r²SCAN gives the v_Fe (q = 0) defect (next to 4 Fe and 4 Mn) in MnFe3Co (I4mm) (25-atom cell) (remark: doubtful: the cells may be in different spin or electronic states, so their differences needn't come from the stated change) a DOS near EF (about ±0.4 eV) of 0.710 states/eV per atom, an electron spin polarization in an energy window around EF of 18.25 %, a total magnetic moment per cell of 54.01 μ_B and a largest local spin magnetic moment μ_spin of 2.875 μ_B. r²SCAN+D3(BJ)-ATM predicts that the N_O defect (site 2 of 2) in Cs4O5At (I4) (1 in 15) (remark: doubtful: the cell isn't fully relaxed) has a DOS near EF (about ±0.4 eV) of 0.243 states/eV per atom. rev-vdW-DF2 predicts that the v_In (q = 0) defect (6-fold site) in AuAg4In7 (Amm2) (24-atom cell) has a DOS near EF (about ±0.4 eV) of 0.375 states/eV per atom. r²SCAN gives vanadium on the Mn site in YMn2Pd9 (P4/mmm) (1 in 4) (remark: not the ground state) a DOS near EF (about ±0.4 eV) of 0.770 states/eV per atom, an electron spin polarization in an energy window around EF of 2.74 %, a total magnetic moment per cell of 15.7 μ_B and a largest local spin magnetic moment μ_spin of 4.318 μ_B.